Simulation summary

KN3 [C2/m]
functional: DFT-r2SCAN
energy above competing phases: 23 meV/atom

AgAlGeSe4 [I-4]
functional: r2SCAN+rVV10
energy above competing phases: 41 meV/atom
cohesive energy: 3.61 eV/atom